{"formula": "ScPtGa", "sg": "Pnma, no. 62", "xc": "DFT-r2SCAN", "remark": "not checked against measurements", "squared Drude plasma frequency (ħω_p)² along a [eV²]": 30.4, "b-axis Drude plasma energy squared [eV²]": 21.2, "square of the intraband plasma energy along the c axis [eV²]": 13.6}
{"formula": "Pd₃Be", "sg": "Cmcm, no. 63", "xc": "r²SCAN + spin-orbit coupling", "remark": "not checked against measurements", "squared Drude plasma frequency (ħω_p)² along a [eV²]": 37.2, "b-axis Drude plasma energy squared [eV²]": 25.9, "square of the intraband plasma energy along the c axis [eV²]": 20.7}